Computed values

Zn_W point defect in suspended monolayer 2H-WS2
functional: hybrid DFT (HSE06)
remark: such values missed their lab check
(-1/-2) thermodynamic transition level above the valence band edge: 2.39 eV
(-1/-2) thermodynamic transition level below the conduction band edge: -0.03 eV
(-1/-2) transition level referenced to vacuum: -3.72 eV

monoclinic gallia, vacancy on the O sublattice, oxygen site having 3 gallium neighbours, mean distance 1.91 Å, excess of spin-up over spin-down worth 1 μB at charge +1 and 0 μB at charge 0, charge 0 relaxed to a metastable form
functional: hybrid DFT (HSE06)
remark: one charge is never the lowest (negative U)
(+1/0) thermodynamic transition level above the valence band edge: 2.77 eV
donor ionization energy (+1/0): 1.44 eV

zinc-blende gallium(III) phosphide, Zn incorporated on the Ga sublattice neighboring O incorporated on the P sublattice, total magnetic moment 1 μB for q = -1 and 0 μB for q = -2
functional: DD-r2SCAN
remark: one charge is never the lowest (negative U); the pair isn't bound at some charges
(-1/-2) thermodynamic transition level above the valence band edge: 1.94 eV
(-1/-2) thermodynamic transition level below the conduction band edge: 0.42 eV

beta-trisilicon tetranitride, vacancy on the N sublattice neighboring Ge incorporated on the Si sublattice, nitrogen site having 3 silicon neighbours, mean distance 1.74 Å, excess of spin-up over spin-down worth 1 μB at charge -2 and 0 μB at charge -3, charge -2 relaxed to a metastable form
functional: DFT (r2SCAN)
remark: it has rearranged away from the named sites; this method missed its lab check
(-2/-3) thermodynamic transition level above the valence band edge: 3.51 eV
(-2/-3) thermodynamic transition level below the conduction band edge: 1.48 eV